Q: What does r²SCAN-D4//ωB97X-D3(BJ) give for gaseous RuMeF2 (name: difluoro(methyl)ruthenium) (remark: not checked against measurements; a ground state's spin is unsure)?
A: The adiabatic IE is 9.29 eV.

Q: What does r²SCAN-D4//ωB97X-D3(BJ) give for gaseous WI3 (name: tungsten triiodide) (remark: not checked against measurements; a ground state's spin is unsure)?
A: The adiabatic IE is 7.47 eV.

Task: estimate the r²SCAN-D4//ωB97X-D3(BJ) result for gaseous BHBr2 (name: dibromoborane).
Answer: adiabatic IE 10.33 eV

Q: What does ωB97M-V//ωB97X-D3(BJ) give for gaseous (CH3)2CHNN (remark: not checked against measurements)?
A: The IE_ad (cation made up of loosely associated fragments) is 6.32 eV.

Task: estimate the B2GP-PLYP-D3(BJ)//ωB97X-D3(BJ) result for gaseous LaBr3 (name: lanthanum tribromide) (remark: not checked against measurements).
Answer: adiabatic IE 9.44 eV, VEA 1.52 eV, EA (adiabatic) 1.65 eV and vertical detachment energy of the anion 1.73 eV

Task: estimate the PBE0-D3(BJ)//ωB97X-D3(BJ) result for gaseous CFClBr2 (name: dibromochlorofluoromethane) (remark: not checked against measurements).
Answer: adiabatic ionisation energy to the rearranged cation 10.15 eV, VEA 0.29 eV, EA (adiabatic) 1.40 eV and vertical detachment energy of the anion 2.91 eV

Q: What does B2GP-PLYP-D3(BJ)//ωB97X-D3(BJ) give for gaseous BMe3(PH3) (name: trimethyl(phosphine)boron) (remark: not checked against measurements)?
A: The adiabatic IE is 8.63 eV.

Task: estimate the B2GP-PLYP-D3(BJ)//ωB97X-D3(BJ) result for gaseous Rh(iPr-amd) (name: (N,N'-diisopropylacetamidinato)rhodium) (remark: not checked against measurements; a ground state's spin is unsure).
Answer: adiabatic IE 6.09 eV, EA (adiabatic) 0.38 eV and vertical detachment energy of the anion 0.56 eV

Task: estimate the B2GP-PLYP-D3(BJ)//ωB97X-D3(BJ) result for gaseous SiCl2I (name: dichloroiodosilyl radical).
Answer: adiabatic IE 7.57 eV

Q: What does B2GP-PLYP-D3(BJ)//ωB97X-D3(BJ) give for gaseous GaMe2(CF3) (name: dimethyl(trifluoromethyl)gallium) (remark: not checked against measurements)?
A: The adiabatic IE is 8.97 eV, the EA (adiabatic) is 0.58 eV and the vertical detachment energy of the anion is 1.53 eV.

Task: estimate the ωB97M-V//ωB97X-D3(BJ) result for gaseous MoCl4I (name: tetrachloroiodomolybdenum) (remark: not checked against measurements; unsure, as CCSD(T) disagrees; a ground state's spin is unsure).
Answer: adiabatic IE 9.22 eV

Task: estimate the ωB97M-V//ωB97X-D3(BJ) result for gaseous In (name: indium atom) (remark: not checked against measurements).
Answer: adiabatic IE 5.76 eV